{"formula": "bare RuAl(110)", "case": "Si atom (bonded to 3 H and N) of intact adsorbed SiH3(NEt2), coverage 1.00 per nm²", "xc": "RPBE ΔSCF on r²SCAN+rVV10 geometries", "remark": "not checked against measurements; at best metastable, as a reacted form is lower; the hole is probably overscreened in this small cell; a charge-transfer final state, so the main line may lie higher", "core-level Si 2p3/2 binding-energy shift (relative to Si bonded to 3 H and N in gaseous SiH3(NEt2), after adding the adsorbate-free surface's work function) [eV]": -0.57}
{"formula": "bare Cu(111)", "case": "Si atom (bonded to 3 H and N) of intact adsorbed trisilylamine, coverage 1.14 per nm²", "xc": "RPBE ΔSCF on r²SCAN+rVV10 geometries", "remark": "not checked against measurements", "Si 2p3/2 binding energy shift relative to Si bonded to 3 H and N in gas-phase SiH3(NSi2H6), with the work function of the adsorbate-free surface added [eV]": -1.38}
{"formula": "Ru(0001), with a quarter layer of O in hcp hollows (2×2)", "case": "Si atom (in C2H6NSi; bonded to N, and to 3 Ru of the surface) of reacted SiH3(NMe2) (split into C2H7NSi (on Ru) and 2 × H (on Ru)), coverage 0.99 per nm²", "xc": "r²SCAN ΔSCF on r²SCAN+rVV10 geometries", "remark": "not checked against measurements; other products may be lower", "core-level Si 2p3/2 binding-energy shift (relative to Si bonded to 3 H and N in gaseous SiH3(NMe2), after adding the adsorbate-free surface's work function) [eV]": -1.72, "initial-state part of the Si 2p3/2 shift (relative to Si bonded to 3 H and N in gaseous SiH3(NMe2), after adding the adsorbate-free surface's work function) [eV]": 1.73, "final-state (screening) part of the Si 2p3/2 shift (relative to Si bonded to 3 H and N in gaseous SiH3(NMe2), after adding the adsorbate-free surface's work function) [eV]": -3.45}
{"formula": "dehydrated a-SiO2 (strained, exposed Si sites, 1.4 free OH nm⁻²)", "case": "Si atom (in HI2Si; bonded to H and 2 I, and to O of the surface) of reacted SiH2I2 (split into HI2Si (on O) and H (on Si)), adsorbed at a surface density of 0.69 × 10¹⁴ per cm²", "xc": "HSE06 ΔSCF on r²SCAN+rVV10 geometries", "remark": "not checked against measurements; one small patch, and a learned potential made the glass; the surface is metastable, as it has a lower form; other products may be lower", "Si 2p3/2 core-level shift (CLS) referenced to Si with 2 H and 2 I neighbors in the free SiH2I2 molecule [eV]": -0.08}
{"formula": "bare NiAl(110)", "case": "Si atom (in SiH3; bonded to 3 H, and to 2 Ni of the surface) of reacted SiH3Cl (split into SiH3 (on Ni) and Cl (on Al and Ni)), coverage 1.08 per nm²", "xc": "r²SCAN ΔSCF on r²SCAN+rVV10 geometries", "remark": "not checked against measurements; other products may be lower", "Si 2p3/2 binding energy shift relative to Si bonded to 3 H and Cl in gas-phase SiH3Cl, with the work function of the adsorbate-free surface added [eV]": -3.55, "initial-state part of the Si 2p3/2 shift (relative to Si bonded to 3 H and Cl in gaseous SiH3Cl, after adding the adsorbate-free surface's work function) [eV]": -0.15, "final-state (screening) part of the Si 2p3/2 shift (relative to Si bonded to 3 H and Cl in gaseous SiH3Cl, after adding the adsorbate-free surface's work function) [eV]": -3.40}
{"formula": "amorphous Al2O3 surface at a coverage of 7.2 OH per nm²", "case": "Si atom (bonded to 3 H and Cl, and to O of the surface) of intact adsorbed SiH3Cl, adsorbed at a surface density of 0.90 × 10¹⁴ per cm²", "xc": "HSE06 ΔSCF on r²SCAN+rVV10 geometries", "remark": "not checked against measurements; one small patch, and a learned potential made the glass; the surface is metastable, as it has a lower form; a bond of the surface opens", "Si 2p3/2 binding energy shift relative to Si bonded to 3 H and Cl in gas-phase SiH3Cl [eV]": -1.50}
{"formula": "Mo(110)-(2×1) with 0.5 ML of O in threefold hollow sites", "case": "Si atom (in Cl4Si2; bonded to 2 Cl and Si, and to O of the surface; one of 2 alike) of reacted Si2Cl6 (split into Cl4Si2 (on O) and 2 × Cl (on Mo)), adsorbed at a surface density of 0.89 × 10¹⁴ per cm²", "xc": "RPBE ΔSCF on r²SCAN+rVV10 geometries", "remark": "not checked against measurements; other products may be lower", "Si 2p3/2 core-level shift (CLS) referenced to Si with 3 Cl and one Si as neighbors in the free Si2Cl6 molecule, with the surface's pre-adsorption work function added [eV]": -1.61}
{"formula": "pristine TiN (100) facet", "case": "Si atom (in C3H7Cl2Si; bonded to C and 2 Cl, and to Ti of the surface) of reacted Si(nPr)Cl3 (split into C3H7Cl2Si (on Ti) and Cl (on Ti)), adsorbed at a surface density of 0.86 × 10¹⁴ per cm²", "xc": "PBEsol ΔSCF on r²SCAN+rVV10 geometries", "remark": "not checked against measurements; other products may be lower", "core-level Si 2p3/2 binding-energy shift (relative to Si bonded to C and 3 Cl in gaseous Si(nPr)Cl3, after adding the adsorbate-free surface's work function) [eV]": -4.76}
{"formula": "H-terminated Si(100)-(2×1) (one H per dimer atom)", "case": "Si atom (in Cl3Si; bonded to 3 Cl, and to Si of the surface) of the adsorbed product of the step Si-H* + SiCl4 → Si-SiCl3* + HCl, adsorbed at a surface density of 0.85 × 10¹⁴ per cm²", "xc": "PBEsol ΔSCF on r²SCAN+rVV10 geometries", "remark": "not checked against measurements; the product may have lower forms", "Si 2p3/2 BE shift from Si with 4 bonded Cl neighbors in SiCl4 vapor [eV]": -3.13}
{"formula": "bare non-crystalline InGaZnO4", "case": "Si atom (bonded to H and 3 C) of intact adsorbed SiHMe3, adsorbed at a surface density of 0.86 × 10¹⁴ per cm²", "xc": "HSE06 ΔSCF on r²SCAN+rVV10 geometries", "remark": "not checked against measurements; one small patch, and a learned potential made the glass; at best metastable, as a reacted form is lower", "core-level Si 2p3/2 binding-energy shift (relative to Si bonded to H and 3 C in gaseous SiHMe3) [eV]": 0.75}
{"formula": "pristine (-111) facet of m-ZrO2", "case": "Si atom (in SiH3; bonded to 3 H, and to O of the surface) of reacted SiH4 (split into SiH3 (on O) and H (on Zr)), adsorbed at a surface density of 0.75 × 10¹⁴ per cm²", "xc": "HSE06 ΔSCF on r²SCAN+rVV10 geometries", "remark": "not checked against measurements; other products may be lower", "Si 2p3/2 BE shift from Si with 4 bonded H neighbors in SiH4 vapor [eV]": -1.34}
{"formula": "bare Pnma-NiSi(010) (shortest cell edge along b)", "case": "Si atom (bonded to 3 H and N, and to 2 Ni of the surface) of intact adsorbed trisilylamine, adsorbed at a surface density of 0.89 × 10¹⁴ per cm²", "xc": "RPBE ΔSCF on r²SCAN+rVV10 geometries", "remark": "not checked against measurements; the thin slab distorts; the surface is metastable, as it has a lower form; partly dissociated, with a bond stretched by over 18%; at best metastable, as a reacted form is lower", "Si 2p3/2 binding energy shift relative to Si bonded to 3 H and N in gas-phase SiH3(NSi2H6), with the work function of the adsorbate-free surface added [eV]": -1.47}
{"formula": "pristine AlN (10-10) facet", "case": "Si atom (in F3Si; bonded to 3 F, and to N of the surface) of reacted SiF4 (split into F3Si (on Al and N) and F (on Al)), adsorbed at a surface density of 1.08 × 10¹⁴ per cm²", "xc": "r²SCAN ΔSCF on r²SCAN+rVV10 geometries", "remark": "not checked against measurements; other products may be lower", "Si 2p3/2 BE shift from Si with 4 bonded F neighbors in SiF4 vapor [eV]": -2.80, "initial-state Si 2p3/2 chemical shift referenced to Si bonded to 4 F atoms in the free SiF4 molecule [eV]": -0.65, "screening contribution to the Si 2p3/2 binding energy shift with respect to Si bound to 4 F atoms in gaseous SiF4 [eV]": -2.15}
{"formula": "hydroxylated wurtzite ZnO(0001) surface with 5.6 OH per nm² in bridge sites", "case": "Si atom (in C3H9Si; bonded to 3 C, and to O of the surface) of the adsorbed product of the step O-H* + SiMe3(NMe2) → O-SiMe3* + HNMe2, adsorbed at a surface density of 0.92 × 10¹⁴ per cm²", "xc": "HSE06 ΔSCF on r²SCAN+rVV10 geometries", "remark": "not checked against measurements; the slab has an unscreened polarization field; the product may have lower forms", "Si 2p3/2 XPS chemical shift vs. Si bonded to N and 3 C in gas-phase DMATMS [eV]": -1.64}
{"formula": "bare CoSi2(111), ending in a Si-Co-Si trilayer", "case": "Si atom (bonded to 3 H and N) of intact adsorbed SiH3(NEt2), coverage 0.91 per nm²", "xc": "r²SCAN ΔSCF on r²SCAN+rVV10 geometries", "remark": "not checked against measurements; at best metastable, as a reacted form is lower", "core-level Si 2p3/2 binding-energy shift (relative to Si bonded to 3 H and N in gaseous SiH3(NEt2), after adding the adsorbate-free surface's work function) [eV]": -0.10, "initial-state part of the Si 2p3/2 shift (relative to Si bonded to 3 H and N in gaseous SiH3(NEt2), after adding the adsorbate-free surface's work function) [eV]": 1.99, "final-state (screening) part of the Si 2p3/2 shift (relative to Si bonded to 3 H and N in gaseous SiH3(NEt2), after adding the adsorbate-free surface's work function) [eV]": -2.09}
{"formula": "surface-hydroxylated m-HfO2(-111) (2.3 OH_t and 2.3 OH_br per nm²)", "case": "Si atom (in C3H9Si; bonded to 3 C, and to O of the surface) of reacted SiMe3(OMe) (split into C3H9Si (on O) and CH3O (on Hf)), adsorbed at a surface density of 0.76 × 10¹⁴ per cm²", "xc": "HSE06 ΔSCF on r²SCAN+rVV10 geometries", "remark": "not checked against measurements; other products may be lower", "core-level Si 2p3/2 binding-energy shift (relative to Si bonded to O and 3 C in gaseous SiMe3(OMe)) [eV]": -0.10}
{"formula": "clean C54 TiSi2(001) surface", "case": "Si atom (bonded to 3 H and N; one of 2 alike) of intact adsorbed trisilylamine, adsorbed at a surface density of 0.64 × 10¹⁴ per cm²", "xc": "PBEsol ΔSCF on r²SCAN+rVV10 geometries", "remark": "not checked against measurements; the thin slab distorts; the surface is metastable, as it has a lower form; at best metastable, as a reacted form is lower; a bond of the surface opens", "Si 2p3/2 binding energy shift relative to Si bonded to 3 H and N in gas-phase SiH3(NSi2H6), with the work function of the adsorbate-free surface added [eV]": -1.93}
{"formula": "Ir(111), with a quarter layer of O in fcc hollows (2×2)", "case": "Si atom (bonded to N and 3 C; one of 2 alike) of intact adsorbed SiMe3(NHSiMe3), coverage 0.98 per nm²", "xc": "RPBE ΔSCF on r²SCAN+rVV10 geometries", "remark": "not checked against measurements", "core-level Si 2p3/2 binding-energy shift (relative to Si bonded to N and 3 C in gaseous SiMe3(NHSiMe3), after adding the adsorbate-free surface's work function) [eV]": -0.50}
{"formula": "(0001) face of beta-Si3N4 bearing 6.0 NH2 and 6.0 NH species per square nanometre", "case": "Si atom (in C6H15O3Si; bonded to 3 O, and to N of the surface) of the adsorbed product of the step N-H* + Si(OEt)4 → N-Si(OEt)3* + EtOH, adsorbed at a surface density of 0.67 × 10¹⁴ per cm²", "xc": "HSE06 ΔSCF on r²SCAN+rVV10 geometries", "remark": "not checked against measurements; the product may have lower forms", "core-level Si 2p3/2 binding-energy shift (relative to Si bonded to 4 O in gaseous Si(OEt)4) [eV]": -1.45}
{"formula": "adsorbate-free Co(0001)", "case": "Si atom (in C2H6Si; bonded to 2 C, and to 2 Co of the surface) of the adsorbed product of the step SiMe3* → SiMe2* + Me* (earlier: SiMe3(NMe2) dissociates at its bond to NMe2), adsorbed at a surface density of 1.19 × 10¹⁴ per cm²", "xc": "RPBE ΔSCF on r²SCAN+rVV10 geometries", "remark": "not checked against measurements; the product may have lower forms", "core-level Si 2p3/2 binding-energy shift (relative to Si bonded to N and 3 C in gaseous SiMe3(NMe2), after adding the adsorbate-free surface's work function) [eV]": -1.83}
{"formula": "adsorbate-free cubic-phase TaN(100) with structural distortion", "case": "Si atom (bonded to 3 C and Cl) of intact adsorbed SiMe3Cl, adsorbed at a surface density of 0.65 × 10¹⁴ per cm²", "xc": "r²SCAN ΔSCF on r²SCAN+rVV10 geometries", "remark": "not checked against measurements; the thin slab distorts; the surface is metastable, as it has a lower form; the slab is probably too thin, so it may be 0.4 eV off; at best metastable, as a reacted form is lower; the hole is probably overscreened in this small cell", "Si 2p3/2 core-level shift (CLS) referenced to Si with 3 C and one Cl as neighbors in the free chlorotrimethylsilane molecule, with the adsorbate-free substrate's work function added [eV]": -1.12, "final-state (screening) part of the Si 2p3/2 shift (relative to Si bonded to 3 C and Cl in gaseous SiMe3Cl, after adding the adsorbate-free surface's work function) [eV]": -2.25}
{"formula": "(2×1)-reconstructed Ge(100) surface with one Ge–OH and one Ge–H per dimer, all Ge–OH on the same side of the row", "case": "Si atom (in C3H9Si; bonded to 3 C, and to O of the surface) of reacted SiMe3Cl (split into C3H9Si (on O) and Cl (with no bond to the surface)), adsorbed at a surface density of 0.78 × 10¹⁴ per cm²", "xc": "PBEsol ΔSCF on r²SCAN+rVV10 geometries", "remark": "not checked against measurements; other products may be lower", "Si 2p3/2 binding energy shift relative to Si bonded to 3 C and one Cl in gas-phase SiMe3Cl [eV]": -1.10}
{"formula": "bare MgO(100)", "case": "Si atom (in H9NSi3; bonded to 2 H and N, and to O of the surface) of reacted trisilylamine (rearranged), coverage 0.71 per nm²", "xc": "HSE06 ΔSCF on r²SCAN+rVV10 geometries", "remark": "not checked against measurements; other products may be lower", "Si 2p3/2 binding energy shift relative to Si bonded to 3 H and N in gas-phase SiH3(NSi2H6) [eV]": -1.48}
{"formula": "adsorbate-free Rh(111)", "case": "Si atom (bonded to 3 Rh of the surface) of the adsorbed product of the step SiH3* → SiH2* + H* (earlier: SiH4 dissociates at its bond to H), adsorbed at a surface density of 1.01 × 10¹⁴ per cm²", "xc": "RPBE ΔSCF on r²SCAN+rVV10 geometries", "remark": "not checked against measurements; two H had left the Si atom beforehand, which the equation doesn't show; the product may have lower forms", "Si 2p3/2 binding energy shift relative to Si bonded to 4 H in gas-phase SiH4, with the work function of the adsorbate-free surface added [eV]": -3.43}